Calculated properties

With r2SCAN+D3(BJ)-ATM, we obtain for the (11$\bar{2}$0) face of CuSnZr in P6$_3$mc (6.6 Å slab) a specific surface energy of 1.74 J m-2.

Calculations on the (10$\bar{1}$0) face of CuRh$_2$Sc$_4$Zn in R$\bar{3}$m (5.3 Å slab) with MACE-MPA-0 (machine-learned potential) yield a specific surface energy of 1.31 J m-2.

Calculations on the (0 0 1) face of GaMoO$_3$ in C2/c (7.8 Å slab) with GGA-PBEsol (remark: not the ground state) yield a specific surface energy of 0.52 J m-2.

With r²SCAN, we obtain for the (1 0 0) face of Fe$_2$NiPd in I4/mmm (9.0 Å slab) a specific surface energy of 2.22 J m-2.

With PET-MAD-S 1.6 (machine-learned potential), we obtain for the (11$\bar{2}$0) face of AgIn$_2$Sr in R$\bar{3}$m (4.7 Å slab) a specific surface energy of 0.70 J m-2.

Calculations on the (001) surface of LaRhSi2 in Cmcm (8.4 Å film) with SOGGA (remark: doubtful: it includes the strain energy of another functional's geometry) yield a specific surface energy of 1.54 J m-2.

With r²SCAN, we obtain for the (010) surface of YS2 in C2/m (6.4 Å film) a specific surface energy of 0.81 J m-2.

With r²SCAN, we obtain for the (1 0 0) face of AlAs$_2$In$_2$Sb in I$\bar{4}$m2 (4.3 Å slab) a specific surface energy of 0.48 J m-2.

Calculations on the (1 0 0) face of Cd$_3$S$_4$Se$_2$Zn$_3$ in C2 (18.1 Å slab) with rev-vdW-DF2 (remark: doubtful: it includes the strain energy of another functional's geometry) yield a specific surface energy of 0.47 J m-2.

Calculations on the (1 0 0) face of BiKO$_2$ in C2/c (9.6 Å slab) with r²SCAN yield a specific surface energy of 0.51 J m-2.

Calculations on the (100) surface of Zr2N2O in I4/mmm (10.0 Å film) with vdW-DF2 (remark: doubtful: it includes the strain energy of another functional's geometry) yield a specific surface energy of 0.99 J m-2.

With r2SCAN+SOC, we obtain for the (0 0 1) face of InLaZn$_2$ in Pmma (15.3 Å slab) a specific surface energy of 0.63 J m-2.

Calculations on the (1 0 0) face of In$_6$Mg$_2$Sr in Immm (4.4 Å slab) with HSE06 (remark: doubtful: it includes the strain energy of another functional's geometry) yield a specific surface energy of 0.57 J m-2.

Calculations on the (1 1 0) face of pyrite-type MgTe$_2$ (12.4 Å slab) with LDA (remark: doubtful: it includes the strain energy of another functional's geometry) yield a specific surface energy of 0.58 J m-2.

With PET-OMat-S (machine-learned potential), we obtain for the (1 1 0) face of Fe$_5$PdPt$_4$ in P2/m (4.6 Å slab) a specific surface energy of 1.91 J m-2.

Calculations on the (0 1 0) face of Al$_4$HfNi$_2$Y in Amm2 (6.1 Å slab) with r²SCAN yield a specific surface energy of 1.93 J m-2.